| Compound | Space group | Case | Method | Result |
|---|---|---|---|---|
| Cd2Zn3S5 | R3m | Sb substituting for S (site 1 of 5), 20% Sb | PBE | unit-cell edge length a 3.964 Å; lattice constant c 52.24 Å; mean dopant-site bond length (CN = 4) 2.792 Å; per-atom volume change ΔV/V0 5.537 % |
| ScAlN2 | P-3m1 | - | r2SCAN | unit-cell edge length a 3.027 Å; lattice constant c 14.85 Å |
| WMo3S8 | Imm2 | - | PBE+D3(BJ) | unit-cell edge length a 3.150 Å; b-axis lattice constant 24.16 Å; lattice constant c 5.456 Å |
| Sc2ZrAs2Se2 | Pmmm | +4.5% (010) epitaxial strain, {001} in tetragonal indexing | PBEsol | unit-cell edge length a 5.285 Å; b-axis lattice constant 5.576 Å; lattice constant c 5.607 Å |
| MnCoGe2 | P6/mmm | substitutional iridium on the cobalt site, substitution level 1/9 | PBEsol | unit-cell edge length a 4.991 Å; lattice constant c 7.836 Å; mean dopant-site bond length (CN = 10) 2.546 Å; per-atom volume change ΔV/V0 1.614 % |
| PtCuAl4 | I422 | - | PBEsol | unit-cell edge length a 6.086 Å; lattice constant c 4.936 Å |
| InGaSe2 | Pm | Mg substituting for Ga (site 3 of 4), 1 in 8 | PBE+D3(BJ) | unit-cell edge length a 8.363 Å; b-axis lattice constant 3.926 Å; lattice constant c 13.63 Å; mean dopant-site bond length (CN = 4) 2.609 Å; per-atom volume change ΔV/V0 0.170 % |
| In2GaAl2P5 | Cm | Mg substituting for In (site 2 of 2), 1 in 6 | PBE | unit-cell edge length a 13.30 Å; b-axis lattice constant 3.979 Å; lattice constant c 9.848 Å; mean dopant-site bond length (CN = 4) 2.518 Å; per-atom volume change ΔV/V0 -0.513 % |
| Li2AgAl3O6 | C2/m | - | PBE | unit-cell edge length a 10.66 Å; b-axis lattice constant 2.874 Å; lattice constant c 8.524 Å |
| TaWS3Se | P3m1 | V substituting for Ta, 1 in 4 | PBE+D3(BJ) | unit-cell edge length a 3.243 Å; lattice constant c 12.13 Å; mean dopant-site bond length (CN = 6) 2.390 Å; per-atom volume change ΔV/V0 -1.332 % |
| FeGa3 | P4_2/mnm | substitutional germanium on the gallium site (3-fold site), x_Ge = 8.33% | PBEsol | unit-cell edge length a 6.213 Å; lattice constant c 6.440 Å; mean dopant-site bond length (CN = 3) 2.374 Å; per-atom volume change ΔV/V0 -0.274 % |
| Si8O15N | C2 | - | PBE | unit-cell edge length a 10.09 Å; b-axis lattice constant 10.04 Å; lattice constant c 8.985 Å |
| Ti6InAlC2 | P4/mmm | substitutional silicon on the aluminum site, substitution level 1/4 | PBEsol | unit-cell edge length a 4.162 Å; lattice constant c 8.312 Å; mean dopant-site bond length (CN = 12) 2.852 Å; per-atom volume change ΔV/V0 -0.612 % |
| MgCdZnO3 | P3m1 | Bi substituting for Mg, under -1% of biaxial strain in the (0001) plane, 1 in 4 | PBEsol | unit-cell edge length a 3.068 Å; lattice constant c 8.119 Å; mean dopant-site bond length (CN = 6) 2.291 Å; per-atom volume change ΔV/V0 4.603 % |
| NbWAl6 | Cmmm | substitutional tin on the aluminum site (site 1 of 3), substitution level 1/24 | PBEsol | unit-cell edge length a 5.411 Å; b-axis lattice constant 8.456 Å; lattice constant c 5.424 Å; mean dopant-site bond length (CN = 12) 2.867 Å; per-atom volume change ΔV/V0 1.626 % |
| α-LiAlO2 | R-3m | substitutional sodium on the lithium site, substitution level 1/16 | LDA | unit-cell edge length a 2.785 Å; lattice constant c 14.11 Å; mean dopant-site bond length (CN = 6) 2.144 Å; per-atom volume change ΔV/V0 1.480 % |